Calculated properties

| Formula | System | Functional | Remark | Mean interatomic distance r(Mo–S) in the unmodified structure for back bonds that remain intact when surface Mo binds 5 added F and is lifted [angstrom] | d_avg of uncleaved molybdenum–sulfur back bonds once the surface is modified (lifted surface Mo carrying 5 added F) [angstrom] |
|---|---|---|---|---|---|
| monolayer MoS₂ with 8.6 F per nm² adsorbed | 1.40 nm² supercell | r2SCAN+rVV10 | a rebuilt layer, which a real surface needn't reach | 2.403 | 2.480 |